Simulation summary

YNbP2 (No. 166), lattice parameters set to YHfP2 values by r2SCAN+SOC -> density of states within about 0.2 eV of the Fermi energy 0.399 states/eV per atom, average electron speed at the Fermi level 4.278 10⁵ m/s